With HSE06 hybrid DFT, we obtain for CoS (space group F-43m) a ΔE_f of -0.87 eV atom⁻¹. Experimentally, CoS (β, P63/mmc) has a formation enthalpy of -19.8 kcal/mol (298 K).
With DD-RSH-CAM with spin-orbit coupling, we obtain for CsTl3Cl4 (space group Im-3m) a theoretical VBM–CBM gap of 3.30 eV.
Calculations on NbSeI (space group R3m) with r2SCAN+rVV10 yield a ΔE_f of -0.91 eV atom⁻¹.
With r2SCAN meta-GGA, we obtain for the Na2CuP (1 0 0) surface (space group Cmcm) a surface formation energy of 0.45 J m-2.